crystal & symmetry & system & functional & ΔE_f [eV per atom] & expt. \\
\hline
S3 Sn1 Tl2 & Cmcm & - & r2SCAN meta-GGA & -0.50 & - \\
Br6 Ra1 Th1 & R-3 & - & r2SCAN meta-GGA & -2.13 & - \\
silicon carbide (SiC) & R3m & - & DFT (PBE) & -0.13 & SiC (β, cubic, F-43m): formation enthalpy = -65.3 kJ/mol (298 K) \\
Al4 As3 Na1 Te2 & I-4m2 & - & HSEsol & -0.65 & - \\
chlorine monofluoride (ClF) & P1 & spin-paired calculation & r2SCAN+rVV10 & -0.42 & - \\
Ta2Ni3 & Immm & - & r2SCAN meta-GGA & -0.20 & - \\
Ga2 Ge4 Mo1 Tc2 & I4mm & - & r2SCAN meta-GGA & -0.19 & - \\
lithium tin trichloride (LiSnCl3) & R3c & - & rev-vdW-DF2 & -1.50 & - \\